Calculated properties

Within PBEsol, MgIn2Te4 in No. 97 (under 4 GPa pressure) is found to have a volume per atom of 28 Å³ per atom.
Within LDA, Cu2TiSe2Te in Imm2 (+3% biaxial strain in the (001) plane) (remark: doubtful: the gap is so narrow that the bands may be inverted) is found to have a directionally averaged hole effective mass (harmonic mean) of 0.526 mₑ.
Within PBEsol, RbAsF4 in C2 is found to have a volume per atom of 19 Å³ per atom.
Within PET-OMat-S (machine-learned potential), Sn7S2Se2Te3 in No. 166 (-1.2% (0001) biaxial strain) is found to have an E_strained − E_unstrained of 1.174 meV per atom and a mean in-plane stress (negative in compression) of -0.554 GPa.
Ca5In4Al in No. 123 was studied in r2SCAN+SOC, where its calculated band gap equals 0.0 eV.
Within r2SCAN, Ir2GeSi in P4/nmm is found to have an average DOS within approximately ±0.2 eV of the Fermi level of 0.639 states/eV per atom.
SnWSSe3 in Pm was studied in HSE06 (remark: doubtful: it includes the strain energy of another functional's geometry), where its formation enthalpy equals -0.3 eV atom⁻¹.
Within PBEsol, Ru2RhAl4 in No. 166 is found to have a compression modulus of 172 GPa.
Zr5BSn3 in No. 193 (-0.5% uniaxial deformation along [1-100]) was studied in r2SCAN, where its ⟨ε_⊥⟩ equals 0.113 %.
Within PET-MAD-S 1.6 (machine-learned potential), Na2GeSSe2 in No. 36 is found to have a minimum optical phonon frequency ω_min at the Γ point (imaginary modes negative) of 50.59 cm⁻¹.
CdMnSSe in No. 25 (ferromagnetic (110) sheets with alternating magnetization) was studied in HSE06, where its magnetic moment per atom equals 0.0 μB/atom.
VCu8 in No. 139 (+1.5% uniaxial deformation along [001]) was studied in r2SCAN (remark: not the ground state), where its magnetic moment per atom equals 0.3 μB/atom.